First-principles data

Task: estimate the HSE06 result for Ag substituting for Pt (next to 3 Al and 6 Hf) in HfPtAl [P-62m] (1 in 9).
Answer: DOS near EF (about ±0.4 eV) 0.254 states/eV per atom

Task: estimate the optB88-vdW result for monoclinic Ta8Nb2C7S [C2/m] (middle pair).
Answer: DOS near EF (about ±0.4 eV) 0.374 states/eV per atom

Task: estimate the HSE06 result for Si substituting for Ga in SrPtGa [P-6m2] (1 in 8).
Answer: DOS near EF (about ±0.4 eV) 0.507 states/eV per atom

Q: What does r²SCAN give for triclinic ordered InAs0.375Sb0.625 [P-1]?
A: The DOS near EF (about ±0.4 eV) is 0.518 states/eV per atom, the modulus of rigidity (Hill average) is 21.53 GPa, the aggregate Young's modulus Y (VRH) is 57.33 GPa and the Voigt-Reuss-Hill Poisson ratio ν_VRH is 0.332.

Q: What does PBEsol give for a neutral Sc-on-Ti antisite in ScTiMn4 [F-43m] (24-atom cell)?
A: The DOS near EF (about ±0.4 eV) is 1.236 states/eV per atom, the spin polarisation in the vicinity of the Fermi level is 14.38 %, the total magnetic moment per cell is 4.575 μ_B and the largest atomic spin magnetic moment is 0.334 μ_B.

Task: estimate the r²SCAN+rVV10 result for a neutral Ti vacancy in Ti2Rh9Cu [P4/mmm] (48-atom cell).
Answer: DOS near EF (about ±0.4 eV) 0.952 states/eV per atom

Task: estimate the LDA result for the neutral v_C defect (site 1 of 3) in tetragonal Zr8C4O [P-4m2] (calculated in a cell of 26 atoms).
Answer: DOS near EF (about ±0.4 eV) 0.608 states/eV per atom

Q: What does HSE06 give for Cd substituting for Ag in Y2RuAgC [P4/mmm] (1 in 6)?
A: The DOS near EF (about ±0.4 eV) is 0.360 states/eV per atom.